Computed values

Q: What does rSCAN give for a neutral O interstitial in Ge5Si3 (P3m1) (48-atom cell, Si-rich) (remark: doubtful: it includes the strain energy of another functional's geometry)?
A: The E_f is -2.1 eV.

Q: What does LDA give for a neutral nickel vacancy in Fe₂Ni (I4/mmm) (under -0.5% of biaxial strain in the (001) plane, 27-atom cell, Fe-rich)?
A: The E_f is 2.3 eV.

Q: What does PBEsol give for a neutral Pt-on-Si antisite in PtPdSi (I-4m2) (under +3% of biaxial strain in the (001) plane, 24-atom cell, from the pure elements)?
A: The E_f is 3.2 eV.

Task: estimate the PBE result for a neutral Pb-on-Sn antisite in PbB2SnO6 (R-3) (40-atom cell, from the pure elements) (remark: doubtful: it includes the strain energy of another functional's geometry).
Answer: E_f 2.8 eV